Simulation summary

## BaFeRhP2 [I-4m2], +0.5% uniaxial strain along [001]
HSE06 results
remark: without LO-TO splitting
highest phonon wavenumber at q = 0 (without LO–TO splitting): 413 cm-1

## tetragonal Mg2ScAu [P4mm]
PBEsol results
intrinsic resistivity at 300 K: 17.6 μΩ·cm

## CsYBiH [P3m1]
r2SCAN+D3(BJ)-ATM results
calculated band gap E_g: 2.18 eV

## tetragonal B2NP [P-4m2]
HSE06 results
cell volume per atom: 8.6 A^3/atom

## orthorhombic Sr2Au [Pnnm], (010)-plane biaxial strain: +2.4%
r2SCAN results
remark: without LO-TO splitting
highest phonon wavenumber at q = 0 (without LO–TO splitting): 129 cm-1

## tetragonal PbGaAlS4 [P4/nbm]
PBEsol results
low-frequency dielectric constant: 25.3

## cubic Cs2NaYCl6 [Fm-3m]
GW (G₀W₀@r2SCAN) results
calculated band gap E_g: 8.20 eV

## CsCl-type PdIn, uniaxial [110] strain of -1.6%
HSE06 results
cell volume per atom: 17.4 A^3/atom